Relaxed structures from a DFT study of these cases:
- a layer of atomic N on the Ru(10-11) surface; 10.6 N atoms/nm²
- subsurface interstitial N under the Ru(10-11) surface
- inward diffusion of N at the Ru(10-11) surface
- outward diffusion of N at the Ru(10-11) surface
- the transition state for diffusion of N into the Ru(10-11) surface

They can include metastable forms, forms that only their symmetry keeps from distorting, and reference structures, such as a clean host or a free molecule. Many lattices were held, and may come from another functional. Learned potentials proposed many of the starting structures, and made any amorphous part.

A slab (7 N and 60 Ru atoms), relaxed in rev-vdW-DF2 with the first 20 atoms held:
67
Lattice="8.3445 0 0 -2.6488 7.9129 0 0 0 24.1" pbc="T T F"
Ru 7.756 1.501 5.5
Ru 5.557 3.083 5.5
Ru 3.358 4.666 5.5
Ru 1.16 6.248 5.5
Ru -1.039 7.831 5.5
Ru 4.023 0.952 5.843
Ru 1.825 2.535 5.843
Ru -0.374 4.117 5.843
Ru 5.772 5.7 5.843
Ru 3.573 7.283 5.843
Ru 5.997 1.376 7.556
Ru 3.798 2.958 7.556
Ru 1.6 4.541 7.556
Ru -0.599 6.123 7.556
Ru 5.547 7.706 7.556
Ru 2.264 0.827 7.899
Ru 0.066 2.41 7.899
Ru 6.212 3.992 7.899
Ru 4.013 5.575 7.899
Ru 1.814 7.158 7.899
Ru 4.238 1.25 9.624
Ru 2.039 2.835 9.621
Ru -0.161 4.419 9.625
Ru 5.99 5.998 9.626
Ru 3.791 7.581 9.622
Ru 0.51 0.705 9.956
Ru 6.65 2.285 9.954
Ru 4.453 3.867 9.954
Ru 2.254 5.455 9.956
Ru 0.059 7.037 9.96
Ru 2.473 1.12 11.668
Ru 0.272 2.699 11.657
Ru 6.418 4.281 11.667
Ru 4.221 5.863 11.657
Ru 2.025 7.448 11.669
Ru 7.087 0.579 12.026
Ru 4.879 2.142 12.024
Ru 2.694 3.739 12.026
Ru 0.508 5.335 12.036
Ru -1.7 6.924 12.036
Ru 6.837 2.572 13.744
Ru 4.664 4.136 13.743
Ru 0.694 1.012 13.77
Ru 2.486 5.728 13.77
Ru 0.276 7.34 13.76
Ru 5.34 0.416 14.042
Ru 3.094 2.031 14.041
Ru 0.879 3.62 13.995
Ru 4.901 6.731 13.994
Ru -1.286 5.172 14.05
Ru 7.29 0.86 15.845
Ru 5.111 2.466 15.817
Ru 2.896 4.022 15.847
Ru 0.744 5.671 15.84
Ru -1.457 7.255 15.841
Ru 3.566 0.318 16.232
Ru 1.459 1.934 16.192
Ru -0.739 3.604 16.152
Ru 5.397 5.191 16.15
Ru 3.117 6.747 16.191
N 1.208 3.75 16.82
N 4.919 7.086 16.818
N -1.116 5.409 16.898
N 6.645 2.18 17.031
N 4.353 3.829 17.032
N 1.949 0.514 17.303
N 1.615 6.76 17.303

A slab (7 N and 60 Ru atoms), relaxed in rev-vdW-DF2 with the first 20 atoms held:
67
Lattice="8.3445 0 0 -2.6488 7.9129 0 0 0 24.1" pbc="T T F"
Ru 7.756 1.501 5.5
Ru 5.557 3.083 5.5
Ru 3.358 4.666 5.5
Ru 1.16 6.248 5.5
Ru -1.039 7.831 5.5
Ru 4.023 0.952 5.843
Ru 1.825 2.535 5.843
Ru -0.374 4.117 5.843
Ru 5.772 5.7 5.843
Ru 3.573 7.283 5.843
Ru 5.997 1.376 7.556
Ru 3.798 2.958 7.556
Ru 1.6 4.541 7.556
Ru -0.599 6.123 7.556
Ru 5.547 7.706 7.556
Ru 2.264 0.827 7.899
Ru 0.066 2.41 7.899
Ru 6.212 3.992 7.899
Ru 4.013 5.575 7.899
Ru 1.814 7.158 7.899
Ru 4.24 1.252 9.622
Ru 2.043 2.836 9.621
Ru -0.159 4.418 9.623
Ru 5.986 5.999 9.622
Ru 3.787 7.583 9.62
Ru 0.509 0.708 9.955
Ru 6.654 2.289 9.963
Ru 4.453 3.866 9.954
Ru 2.25 5.448 9.951
Ru 0.055 7.031 9.954
Ru 2.471 1.112 11.663
Ru 0.287 2.705 11.673
Ru 6.413 4.283 11.675
Ru 4.225 5.871 11.664
Ru 2.023 7.441 11.675
Ru 7.099 0.592 12.026
Ru 4.888 2.168 12.033
Ru 2.685 3.743 12.024
Ru 0.487 5.318 12.027
Ru -1.703 6.904 12.02
Ru 0.727 1.008 13.734
Ru 6.882 2.584 13.746
Ru 4.617 4.164 13.75
Ru 2.469 5.735 13.698
Ru 0.281 7.326 13.763
Ru 5.328 0.415 14.028
Ru 3.143 2.031 14.05
Ru -1.306 5.206 14.023
Ru 4.865 6.756 14.036
Ru 0.949 3.608 14.078
Ru 5.199 2.453 15.729
Ru 7.31 0.874 15.785
Ru 0.733 5.641 15.844
Ru -1.452 7.187 15.836
Ru 3.595 0.479 16.122
Ru 1.252 1.942 16.136
Ru -0.789 3.558 16.21
Ru 3.009 3.78 16.213
Ru 5.384 5.168 16.153
Ru 3.149 6.776 16.165
N -0.935 5.409 16.839
N 5.136 7.013 16.824
N 5.396 0.66 16.857
N 2.216 5.326 17.01
N 2.82 2.008 17.106
N -0.305 2.054 17.245
N 4.774 3.712 17.165

A slab (7 N and 60 Ru atoms), relaxed in rev-vdW-DF2 with the first 20 atoms held:
67
Lattice="8.3445 0 0 -2.6488 7.9129 0 0 0 24.1" pbc="T T F"
Ru 7.756 1.501 5.5
Ru 5.557 3.083 5.5
Ru 3.358 4.666 5.5
Ru 1.16 6.248 5.5
Ru -1.039 7.831 5.5
Ru 4.023 0.952 5.843
Ru 1.825 2.535 5.843
Ru -0.374 4.117 5.843
Ru 5.772 5.7 5.843
Ru 3.573 7.283 5.843
Ru 5.997 1.376 7.556
Ru 3.798 2.958 7.556
Ru 1.6 4.541 7.556
Ru -0.599 6.123 7.556
Ru 5.547 7.706 7.556
Ru 2.264 0.827 7.899
Ru 0.066 2.41 7.899
Ru 6.212 3.992 7.899
Ru 4.013 5.575 7.899
Ru 1.814 7.158 7.899
Ru 4.24 1.249 9.625
Ru 2.041 2.836 9.622
Ru -0.16 4.417 9.626
Ru 5.985 6 9.619
Ru 3.791 7.582 9.624
Ru 0.512 0.709 9.956
Ru 6.654 2.281 9.955
Ru 4.45 3.865 9.954
Ru 2.249 5.449 9.954
Ru 0.052 7.034 9.954
Ru 2.477 1.118 11.672
Ru 0.278 2.701 11.66
Ru 6.413 4.284 11.661
Ru 4.225 5.862 11.66
Ru 2.027 7.451 11.669
Ru 7.098 0.574 12.039
Ru 4.889 2.172 12.031
Ru 2.695 3.737 12.028
Ru 0.476 5.319 12.044
Ru -1.695 6.91 12.033
Ru 6.863 2.585 13.727
Ru 2.467 5.746 13.715
Ru 0.286 7.321 13.735
Ru 0.725 0.995 13.757
Ru 4.645 4.156 13.766
Ru 5.341 0.434 14.022
Ru 3.143 2.014 14.04
Ru 0.919 3.603 14.04
Ru -1.293 5.205 14.009
Ru 4.843 6.78 14.063
Ru 7.339 0.883 15.799
Ru 5.065 2.479 15.834
Ru 2.963 4.021 15.834
Ru 0.792 5.572 15.82
Ru -1.495 7.241 15.782
Ru -0.733 3.416 16.115
Ru 3.158 6.753 16.1
Ru 3.561 0.42 16.23
N -1.162 5.321 16.172
Ru 1.421 1.899 16.328
Ru 5.259 5.164 16.713
N 5.492 0.613 16.783
N 3.31 2.456 16.907
N 2.211 5.366 17.046
N 1.946 0.207 17.292
N -0.294 1.997 17.278
N 5.026 5.147 18.321

A slab (7 N and 60 Ru atoms), relaxed in rev-vdW-DF2 with the first 20 atoms held:
67
Lattice="8.3445 0 0 -2.6488 7.9129 0 0 0 24.1" pbc="T T F"
Ru 7.756 1.501 5.5
Ru 5.557 3.083 5.5
Ru 3.358 4.666 5.5
Ru 1.16 6.248 5.5
Ru -1.039 7.831 5.5
Ru 4.023 0.952 5.843
Ru 1.825 2.535 5.843
Ru -0.374 4.117 5.843
Ru 5.772 5.7 5.843
Ru 3.573 7.283 5.843
Ru 5.997 1.376 7.556
Ru 3.798 2.958 7.556
Ru 1.6 4.541 7.556
Ru -0.599 6.123 7.556
Ru 5.547 7.706 7.556
Ru 2.264 0.827 7.899
Ru 0.066 2.41 7.899
Ru 6.212 3.992 7.899
Ru 4.013 5.575 7.899
Ru 1.814 7.158 7.899
Ru 4.237 1.249 9.624
Ru 2.041 2.836 9.62
Ru -0.161 4.418 9.627
Ru 5.989 5.998 9.628
Ru 3.79 7.583 9.619
Ru 0.51 0.702 9.957
Ru 6.649 2.284 9.952
Ru 4.452 3.866 9.952
Ru 2.252 5.454 9.957
Ru 0.058 7.037 9.962
Ru 0.271 2.699 11.644
Ru 4.221 5.863 11.645
Ru 2.47 1.118 11.671
Ru 6.415 4.276 11.666
Ru 2.024 7.445 11.671
Ru 7.088 0.575 12.02
Ru 4.887 2.153 12.029
Ru 2.691 3.739 12.02
Ru 0.494 5.33 12.051
Ru -1.7 6.909 12.051
Ru 6.836 2.58 13.732
Ru 4.672 4.137 13.731
Ru 0.7 1 13.776
Ru 2.474 5.73 13.775
Ru 0.288 7.356 13.75
Ru 0.902 3.598 13.981
Ru 4.873 6.746 13.98
Ru 5.341 0.427 14.053
Ru 3.105 2.036 14.053
Ru -1.276 5.184 14.122
Ru 7.305 0.851 15.822
Ru 5.122 2.48 15.82
Ru 2.881 4.035 15.822
Ru 0.845 5.644 15.835
Ru -1.516 7.343 15.837
Ru 3.564 0.316 16.231
Ru 1.485 1.961 16.223
Ru -0.698 3.501 16.18
Ru 5.286 5.197 16.177
Ru 3.135 6.78 16.222
N -1.098 5.434 16.288
N 1.221 3.756 16.893
N 4.921 7.1 16.891
N 6.639 2.147 17.049
N 4.322 3.813 17.047
N 1.947 0.506 17.312
N 1.608 6.755 17.311

A slab (7 N and 60 Ru atoms), relaxed in rev-vdW-DF2 with the first 20 atoms held:
67
Lattice="8.3445 0 0 -2.6488 7.9129 0 0 0 24.1" pbc="T T F"
Ru 7.756 1.501 5.5
Ru 5.557 3.083 5.5
Ru 3.358 4.666 5.5
Ru 1.16 6.248 5.5
Ru -1.039 7.831 5.5
Ru 4.023 0.952 5.843
Ru 1.825 2.535 5.843
Ru -0.374 4.117 5.843
Ru 5.772 5.7 5.843
Ru 3.573 7.283 5.843
Ru 5.997 1.376 7.556
Ru 3.798 2.958 7.556
Ru 1.6 4.541 7.556
Ru -0.599 6.123 7.556
Ru 5.547 7.706 7.556
Ru 2.264 0.827 7.899
Ru 0.066 2.41 7.899
Ru 6.212 3.992 7.899
Ru 4.013 5.575 7.899
Ru 1.814 7.158 7.899
Ru 4.236 1.251 9.623
Ru 2.04 2.834 9.62
Ru -0.163 4.419 9.624
Ru 5.992 6 9.621
Ru 3.789 7.582 9.625
Ru 0.504 0.699 9.957
Ru 6.652 2.283 9.956
Ru 4.457 3.87 9.956
Ru 2.253 5.456 9.957
Ru 0.058 7.034 9.963
Ru 2.472 1.12 11.667
Ru 0.274 2.697 11.667
Ru 6.422 4.284 11.67
Ru 4.223 5.866 11.658
Ru 2.019 7.448 11.667
Ru 7.087 0.581 12.024
Ru 4.887 2.142 12.022
Ru 2.698 3.74 12.018
Ru 0.501 5.332 12.03
Ru -1.704 6.918 12.033
Ru 6.85 2.582 13.728
Ru 2.482 5.745 13.742
Ru 0.697 1.004 13.775
Ru 4.662 4.134 13.754
Ru 0.264 7.326 13.766
Ru 5.338 0.43 14.047
Ru 3.105 2.027 14.04
Ru 0.913 3.634 14.007
Ru 4.902 6.74 14.013
Ru -1.28 5.175 14.104
Ru 5.082 2.476 15.754
Ru 2.913 4.015 15.768
Ru 0.741 5.65 15.811
Ru 7.294 0.867 15.857
Ru -1.492 7.227 15.855
Ru -0.726 3.553 16.1
Ru 5.303 5.109 16.129
Ru 3.556 0.282 16.185
Ru 1.499 1.929 16.192
Ru 3.135 6.716 16.193
N 1.167 3.784 16.767
N 4.971 7.074 16.8
N 6.524 2.227 16.989
N 1.931 0.468 17.281
N 1.595 6.697 17.265
N 5.34 4.691 18.131
N 5.335 4.542 19.244

A slab (7 N and 60 Ru atoms), relaxed in rev-vdW-DF2 with the first 20 atoms held:
67
Lattice="8.3445 0 0 -2.6488 7.9129 0 0 0 24.1" pbc="T T F"
Ru 7.756 1.501 5.5
Ru 5.557 3.083 5.5
Ru 3.358 4.666 5.5
Ru 1.16 6.248 5.5
Ru -1.039 7.831 5.5
Ru 4.023 0.952 5.843
Ru 1.825 2.535 5.843
Ru -0.374 4.117 5.843
Ru 5.772 5.7 5.843
Ru 3.573 7.283 5.843
Ru 5.997 1.376 7.556
Ru 3.798 2.958 7.556
Ru 1.6 4.541 7.556
Ru -0.599 6.123 7.556
Ru 5.547 7.706 7.556
Ru 2.264 0.827 7.899
Ru 0.066 2.41 7.899
Ru 6.212 3.992 7.899
Ru 4.013 5.575 7.899
Ru 1.814 7.158 7.899
Ru 4.232 1.242 9.623
Ru 2.037 2.834 9.619
Ru -0.158 4.417 9.624
Ru 5.988 6.001 9.625
Ru 3.79 7.579 9.619
Ru 0.507 0.703 9.954
Ru 6.647 2.285 9.959
Ru 4.454 3.863 9.959
Ru 2.255 5.452 9.954
Ru 0.049 7.024 9.955
Ru 2.475 1.128 11.665
Ru 0.262 2.699 11.668
Ru 6.426 4.289 11.674
Ru 4.225 5.854 11.668
Ru 2.032 7.453 11.665
Ru 7.091 0.581 12.019
Ru 4.895 2.162 12.024
Ru 2.698 3.742 12.019
Ru 0.505 5.339 12.033
Ru -1.693 6.921 12.033
Ru 0.683 0.996 13.769
Ru 6.856 2.599 13.752
Ru 4.687 4.16 13.752
Ru 2.478 5.71 13.769
Ru 0.249 7.301 13.753
Ru 5.402 0.348 14.011
Ru 3.014 2.067 14.011
Ru 0.904 3.605 14.011
Ru 4.881 6.749 14.012
Ru -1.279 5.177 14.094
N 4.367 1.428 15.194
Ru 0.771 5.626 15.821
Ru -1.505 7.265 15.821
Ru 7.329 0.911 15.906
Ru 2.935 4.073 15.907
Ru -0.668 3.585 16.122
Ru 5.362 5.252 16.122
Ru 1.463 1.986 16.237
Ru 5.275 2.69 16.231
Ru 3.168 6.765 16.237
Ru 3.475 0.19 16.352
N 1.188 3.814 16.872
N 4.989 7.085 16.872
N 6.853 2.212 17.236
N 4.321 4.035 17.235
N 1.827 0.499 17.318
N 1.643 6.638 17.317

A slab (7 N and 60 Ru atoms), relaxed in rev-vdW-DF2 with the first 20 atoms held:
67
Lattice="8.3445 0 0 -2.6488 7.9129 0 0 0 24.1" pbc="T T F"
Ru 7.756 1.501 5.5
Ru 5.557 3.083 5.5
Ru 3.358 4.666 5.5
Ru 1.16 6.248 5.5
Ru -1.039 7.831 5.5
Ru 4.023 0.952 5.843
Ru 1.825 2.535 5.843
Ru -0.374 4.117 5.843
Ru 5.772 5.7 5.843
Ru 3.573 7.283 5.843
Ru 5.997 1.376 7.556
Ru 3.798 2.958 7.556
Ru 1.6 4.541 7.556
Ru -0.599 6.123 7.556
Ru 5.547 7.706 7.556
Ru 2.264 0.827 7.899
Ru 0.066 2.41 7.899
Ru 6.212 3.992 7.899
Ru 4.013 5.575 7.899
Ru 1.814 7.158 7.899
Ru 4.236 1.25 9.632
Ru 2.04 2.834 9.627
Ru -0.162 4.417 9.619
Ru 5.988 5.996 9.618
Ru 3.788 7.581 9.618
Ru 6.647 2.283 9.949
Ru 0.508 0.7 9.96
Ru 4.453 3.864 9.954
Ru 2.255 5.454 9.953
Ru 0.057 7.037 9.968
Ru 4.218 5.866 11.646
Ru 2.473 1.12 11.683
Ru 0.275 2.693 11.668
Ru 6.425 4.276 11.666
Ru 2.019 7.447 11.678
Ru 7.083 0.596 12.001
Ru 4.886 2.147 12.049
Ru 2.704 3.741 12.036
Ru 0.512 5.33 12.008
Ru -1.703 6.924 12.014
Ru 6.856 2.557 13.743
Ru 0.686 1.003 13.774
Ru 4.657 4.126 13.785
Ru 2.44 5.736 13.753
Ru 0.279 7.332 13.754
Ru 0.915 3.619 14.009
Ru 4.824 6.799 13.974
Ru 5.348 0.441 14.072
Ru 3.119 2.03 14.081
Ru -1.189 5.143 14.056
N 5.577 5.422 15.139
Ru 0.754 5.59 15.83
Ru 7.246 0.845 15.931
Ru 5.049 2.48 15.931
Ru 2.928 3.957 15.885
Ru -1.605 7.123 15.897
Ru -0.752 3.512 16.13
Ru 3.494 0.231 16.164
Ru 1.422 1.865 16.191
Ru 3.133 6.691 16.27
N 1.088 3.723 16.801
Ru 5.102 5.027 16.923
N 4.907 7.1 17.021
N 6.604 2.188 17.104
N 1.874 0.394 17.255
N 1.559 6.671 17.268
N 4.127 3.485 17.38

A slab (7 N and 60 Ru atoms), relaxed in rev-vdW-DF2 with the first 20 atoms held:
67
Lattice="8.3445 0 0 -2.6488 7.9129 0 0 0 24.1" pbc="T T F"
Ru 7.756 1.501 5.5
Ru 5.557 3.083 5.5
Ru 3.358 4.666 5.5
Ru 1.16 6.248 5.5
Ru -1.039 7.831 5.5
Ru 4.023 0.952 5.843
Ru 1.825 2.535 5.843
Ru -0.374 4.117 5.843
Ru 5.772 5.7 5.843
Ru 3.573 7.283 5.843
Ru 5.997 1.376 7.556
Ru 3.798 2.958 7.556
Ru 1.6 4.541 7.556
Ru -0.599 6.123 7.556
Ru 5.547 7.706 7.556
Ru 2.264 0.827 7.899
Ru 0.066 2.41 7.899
Ru 6.212 3.992 7.899
Ru 4.013 5.575 7.899
Ru 1.814 7.158 7.899
Ru 4.236 1.248 9.63
Ru 2.039 2.831 9.626
Ru -0.162 4.419 9.612
Ru 5.99 5.997 9.612
Ru 3.786 7.58 9.625
Ru 0.513 0.704 9.955
Ru 6.651 2.288 9.964
Ru 4.455 3.868 9.964
Ru 2.254 5.457 9.955
Ru 0.058 7.035 9.959
Ru 2.469 1.117 11.674
Ru 0.28 2.695 11.667
Ru 6.425 4.287 11.683
Ru 4.216 5.869 11.667
Ru 2.024 7.442 11.674
Ru 7.087 0.583 12.022
Ru 4.89 2.155 12.039
Ru 2.7 3.74 12.021
Ru 0.523 5.285 11.988
Ru -1.749 6.921 11.988
Ru 0.141 7.152 13.664
Ru 0.693 1.015 13.777
Ru 6.863 2.604 13.763
Ru 4.687 4.17 13.762
Ru 2.491 5.727 13.777
Ru 0.886 3.628 14.005
Ru 4.908 6.74 14.004
Ru 5.534 0.457 14.123
Ru 3.074 2.229 14.123
Ru -1.296 5.156 14.134
N 3.72 0.532 14.669
Ru 5.175 2.555 15.911
Ru 0.761 5.739 15.875
Ru -1.398 7.292 15.876
Ru 7.316 0.924 15.959
Ru 2.949 4.068 15.959
Ru -0.695 3.612 16.138
Ru 5.393 5.236 16.137
Ru 1.446 2.004 16.24
Ru 3.187 6.757 16.24
Ru 3.617 0.392 16.563
N 1.157 3.898 16.818
N 5.075 7.083 16.818
N 6.708 2.267 17.145
N 4.415 3.917 17.145
N 1.873 0.557 17.362
N 1.68 6.703 17.362

A slab (7 N and 60 Ru atoms), relaxed in rev-vdW-DF2 with the first 20 atoms held:
67
Lattice="8.3445 0 0 -2.6488 7.9129 0 0 0 24.1" pbc="T T F"
Ru 7.756 1.501 5.5
Ru 5.557 3.083 5.5
Ru 3.358 4.666 5.5
Ru 1.16 6.248 5.5
Ru -1.039 7.831 5.5
Ru 4.023 0.952 5.843
Ru 1.825 2.535 5.843
Ru -0.374 4.117 5.843
Ru 5.772 5.7 5.843
Ru 3.573 7.283 5.843
Ru 5.997 1.376 7.556
Ru 3.798 2.958 7.556
Ru 1.6 4.541 7.556
Ru -0.599 6.123 7.556
Ru 5.547 7.706 7.556
Ru 2.264 0.827 7.899
Ru 0.066 2.41 7.899
Ru 6.212 3.992 7.899
Ru 4.013 5.575 7.899
Ru 1.814 7.158 7.899
Ru 4.26 1.282 9.606
Ru 2.037 2.824 9.634
Ru -0.164 4.415 9.626
Ru 5.987 5.993 9.626
Ru 3.78 7.575 9.634
Ru 0.475 0.713 9.94
Ru 2.274 5.425 9.941
Ru 0.072 7.055 9.879
Ru 6.656 2.296 9.974
Ru 4.462 3.875 9.974
Ru 2.427 1.219 11.651
Ru 0.277 2.679 11.681
Ru 6.415 4.273 11.704
Ru 4.201 5.861 11.682
Ru 2.134 7.435 11.652
N 0.169 7.19 11.925
Ru 7.101 0.582 12.072
Ru 4.892 2.157 12.06
Ru 2.695 3.753 12.072
Ru 0.555 5.23 12.092
Ru -1.813 6.934 12.092
Ru 0.668 1.033 13.847
Ru 6.832 2.569 13.79
Ru 4.667 4.127 13.79
Ru 2.517 5.708 13.849
Ru 0.254 7.307 13.932
Ru 0.883 3.61 14.033
Ru 4.892 6.732 14.034
Ru 5.34 0.419 14.106
Ru 3.1 2.031 14.105
Ru -1.304 5.144 14.18
Ru 7.276 0.859 15.92
Ru 5.115 2.468 15.866
Ru 2.903 4.007 15.917
Ru 0.744 5.669 15.898
Ru -1.456 7.252 15.897
Ru -0.725 3.546 16.161
Ru 5.34 5.185 16.161
Ru 3.546 0.291 16.294
Ru 1.457 1.918 16.262
Ru 3.105 6.739 16.263
N 1.129 3.786 16.838
N 4.982 7.019 16.838
N 6.635 2.197 17.107
N 4.373 3.823 17.106
N 1.913 0.481 17.375
N 1.598 6.715 17.375

A slab (7 N and 60 Ru atoms), relaxed in rev-vdW-DF2 with the first 20 atoms held:
67
Lattice="8.3445 0 0 -2.6488 7.9129 0 0 0 24.1" pbc="T T F"
Ru 7.756 1.501 5.5
Ru 5.557 3.083 5.5
Ru 3.358 4.666 5.5
Ru 1.16 6.248 5.5
Ru -1.039 7.831 5.5
Ru 4.023 0.952 5.843
Ru 1.825 2.535 5.843
Ru -0.374 4.117 5.843
Ru 5.772 5.7 5.843
Ru 3.573 7.283 5.843
Ru 5.997 1.376 7.556
Ru 3.798 2.958 7.556
Ru 1.6 4.541 7.556
Ru -0.599 6.123 7.556
Ru 5.547 7.706 7.556
Ru 2.264 0.827 7.899
Ru 0.066 2.41 7.899
Ru 6.212 3.992 7.899
Ru 4.013 5.575 7.899
Ru 1.814 7.158 7.899
Ru 4.239 1.252 9.634
Ru 2.043 2.832 9.631
Ru -0.164 4.416 9.595
Ru 5.988 5.995 9.595
Ru 3.785 7.585 9.631
Ru 0.525 0.708 9.952
Ru 6.654 2.289 9.964
Ru 4.455 3.871 9.963
Ru 2.253 5.47 9.952
Ru 0.07 7.052 9.967
Ru 2.486 1.139 11.71
Ru 0.288 2.676 11.686
Ru 6.406 4.263 11.677
Ru 4.194 5.869 11.686
Ru 2.04 7.466 11.711
Ru 0.568 5.217 11.925
Ru -1.829 6.943 11.925
Ru 2.703 3.737 12.05
Ru 7.085 0.585 12.05
Ru 4.895 2.162 12.067
N -0.463 6.312 13.082
Ru 0.721 1.046 13.812
Ru 6.871 2.592 13.788
Ru 4.675 4.173 13.786
Ru 2.512 5.763 13.812
Ru 0.912 3.634 14.033
Ru 4.906 6.765 14.032
Ru 0.477 7.617 14.014
Ru 5.471 0.469 14.11
Ru 3.106 2.171 14.11
Ru -1.339 5.094 14.234
Ru 7.33 0.917 15.935
Ru 5.155 2.524 15.886
Ru 2.942 4.075 15.937
Ru 0.789 5.738 15.931
Ru -1.405 7.317 15.93
Ru -0.676 3.591 16.185
Ru 5.369 5.246 16.185
Ru 1.484 1.989 16.254
Ru 3.166 6.786 16.254
Ru 3.62 0.39 16.406
N 1.158 3.881 16.849
N 5.063 7.077 16.849
N 6.673 2.24 17.124
N 4.404 3.873 17.125
N 1.949 0.565 17.392
N 1.669 6.775 17.392

A slab (7 N and 60 Ru atoms), relaxed in rev-vdW-DF2 with the first 20 atoms held:
67
Lattice="8.3445 0 0 -2.6488 7.9129 0 0 0 24.1" pbc="T T F"
Ru 7.756 1.501 5.5
Ru 5.557 3.083 5.5
Ru 3.358 4.666 5.5
Ru 1.16 6.248 5.5
Ru -1.039 7.831 5.5
Ru 4.023 0.952 5.843
Ru 1.825 2.535 5.843
Ru -0.374 4.117 5.843
Ru 5.772 5.7 5.843
Ru 3.573 7.283 5.843
Ru 5.997 1.376 7.556
Ru 3.798 2.958 7.556
Ru 1.6 4.541 7.556
Ru -0.599 6.123 7.556
Ru 5.547 7.706 7.556
Ru 2.264 0.827 7.899
Ru 0.066 2.41 7.899
Ru 6.212 3.992 7.899
Ru 4.013 5.575 7.899
Ru 1.814 7.158 7.899
Ru 4.242 1.255 9.638
Ru 2.026 2.837 9.639
Ru -0.164 4.404 9.616
Ru 5.977 5.99 9.616
Ru 3.796 7.569 9.638
Ru 6.67 2.231 9.919
Ru 4.397 3.867 9.919
Ru 0.517 0.695 9.959
Ru 2.245 5.458 9.959
Ru 0.069 7.05 9.968
Ru 6.283 4.091 11.545
Ru 2.493 1.161 11.681
Ru 0.286 2.701 11.68
Ru 4.221 5.874 11.681
Ru 2.06 7.48 11.681
Ru 7.092 0.594 12.071
Ru 4.868 2.124 12.091
Ru 2.712 3.746 12.072
Ru 0.698 5.382 12.061
Ru -1.711 7.115 12.061
N -1.136 5.375 12.53
Ru 0.709 1.068 13.844
Ru 6.842 2.601 13.799
Ru 4.696 4.146 13.799
Ru 2.541 5.756 13.844
Ru 0.309 7.38 13.85
Ru 0.917 3.649 14.049
Ru 4.923 6.773 14.049
Ru 5.37 0.448 14.094
Ru 3.122 2.066 14.094
Ru -1.237 5.232 14.416
Ru 7.311 0.919 15.907
Ru 5.147 2.507 15.891
Ru 2.955 4.053 15.91
Ru 0.817 5.69 15.928
Ru -1.453 7.323 15.928
Ru -0.654 3.564 16.234
Ru 5.342 5.255 16.234
Ru 3.582 0.332 16.269
Ru 1.5 1.976 16.262
Ru 3.155 6.794 16.262
N 1.178 3.844 16.892
N 5.026 7.081 16.893
N 6.656 2.221 17.128
N 4.398 3.847 17.129
N 1.975 0.55 17.377
N 1.652 6.791 17.376

A slab (7 N and 60 Ru atoms), relaxed in rev-vdW-DF2 with the first 20 atoms held:
67
Lattice="8.3445 0 0 -2.6488 7.9129 0 0 0 24.1" pbc="T T F"
Ru 7.756 1.501 5.5
Ru 5.557 3.083 5.5
Ru 3.358 4.666 5.5
Ru 1.16 6.248 5.5
Ru -1.039 7.831 5.5
Ru 4.023 0.952 5.843
Ru 1.825 2.535 5.843
Ru -0.374 4.117 5.843
Ru 5.772 5.7 5.843
Ru 3.573 7.283 5.843
Ru 5.997 1.376 7.556
Ru 3.798 2.958 7.556
Ru 1.6 4.541 7.556
Ru -0.599 6.123 7.556
Ru 5.547 7.706 7.556
Ru 2.264 0.827 7.899
Ru 0.066 2.41 7.899
Ru 6.212 3.992 7.899
Ru 4.013 5.575 7.899
Ru 1.814 7.158 7.899
Ru 4.24 1.245 9.614
Ru 2.031 2.824 9.622
Ru -0.165 4.418 9.618
Ru 5.992 5.994 9.625
Ru 3.786 7.581 9.625
Ru 6.649 2.292 9.95
Ru 0.501 0.691 9.953
Ru 4.452 3.865 9.965
Ru 2.252 5.449 9.97
Ru 0.065 7.033 9.952
Ru 2.484 1.113 11.642
Ru 0.265 2.709 11.652
Ru 6.416 4.295 11.691
Ru 4.224 5.865 11.669
Ru 2.032 7.445 11.679
Ru 7.091 0.585 12.042
Ru 4.905 2.164 11.999
Ru 2.701 3.743 12.023
Ru 0.51 5.342 12.014
Ru -1.702 6.924 12.033
Ru 0.692 0.994 13.746
Ru 6.801 2.574 13.771
Ru 4.666 4.144 13.769
Ru 2.479 5.734 13.783
Ru 0.254 7.28 13.78
Ru 3.203 1.892 13.974
Ru 0.796 3.653 13.989
Ru 4.893 6.746 13.992
Ru 5.33 0.412 14.068
Ru -1.288 5.177 14.143
N 1.901 2.581 15.148
Ru 7.322 0.916 15.876
Ru 5.107 2.488 15.889
Ru 0.725 5.713 15.911
Ru -1.474 7.341 15.855
Ru 2.856 4.033 16.131
Ru 5.356 5.228 16.132
Ru -0.712 3.58 16.178
Ru 3.135 6.802 16.169
Ru 3.497 0.385 16.312
N 4.977 7.041 16.803
Ru 1.378 1.931 16.855
N 1.02 4.029 17.024
N 6.642 2.205 17.093
N 4.43 3.867 17.132
N 1.647 6.826 17.287
N 1.92 0.265 17.484
